First-principles data

Calculations on substitutional P on the Nb site at the 1/2⟨111⟩ screw dislocation in Nb (Im-3m) (Burgers vector 1/2⟨111⟩, line along ⟨111⟩, one defect per 8.5 Å of line) with GGA-PBEsol yield a P nearest-neighbour distance in bulk of 2.78 Å and a net charge on the phosphorus atom from Löwdin population analysis, in the bulk of -0.24 e.